Calculated properties

YCsSe2 [R-3m, no. 166] by r2SCAN-L => hole mass (harmonic mean over directions) 0.517 m_e
HfZrN2O [I4mm] by PET-OMAD-S (machine-learned potential) => elastic constant C44 18.46 GPa, Poisson's ratio (Hill average) 0.385, longitudinal speed of sound in a polycrystal 5.920 km/s, transverse speed of sound in a polycrystal 2.558 km/s, elastic Debye temperature 333.0 K
Ge2N2O [Imm2, no. 44], +0.8% isotropic strain within the (001) plane by r²SCAN => energy relative to the unstrained cell 1.051 meV/atom, mean in-plane stress, positive in tension 1.812 GPa
FeRbSe2 [C2/c, no. 15] by MACE-MPA-0 (machine-learned potential) => energy of formation -0.66 eV/atom